* NbSi<sub>2</sub> (space group No. 180), one B atom captured by the Si monovacancy, relative to the vacancy-free host, B adjacent to 7 Si and 5 Nb, B<sub>2</sub>H<sub>6</sub> as B source and H<sub>2</sub> as by-product, pure Si as reservoir for the removed Si: PBEsol on rescaled r2SCAN geometries (remark: not checked against measurements) solution energy without ZPE correction 1.84 eV, solution energy E<sub>sol</sub> with r²SCAN ZPE 1.46 eV